Calculated properties

Sc2GeSe4 (space group Fd-3m) | LDA | formation energy: -1.3 eV per atom
HfNb2Cr2N5 (space group Imm2) | TASK | density of states within about 0.2 eV of the Fermi level: 0.421 states/eV per atom | spin polarisation near the Fermi level: 15.08 % | largest spin moment on one atom: 3.308 μB